First-principles data

Formula; System; Method; Remark; ¹¹⁵In quadrupole coupling C_Q (eQV_zz/h) [MHz]
amorphous InGaZnO4 quenched at 270 K/ps; "In atom (bonded to 4 O; 3.87 Å from the defect) at an O vacancy holding one H (charge -1; as H on metal; the missing O was bonded to 2 In and 1 Ga; nearest metals Zn at 1.7 Å, In at 2.0 Å, In at 2.5 Å, Zn at 3.0 Å and Ga at 3.5 Å)"; LAK on r²SCAN geometries; "such values missed their lab check, which had only other elements; a learned potential made the glass; it may ionize in a larger cell; metals trap two of the electrons, and in HSE06 such forms are almost never as stable as charge +1"; 191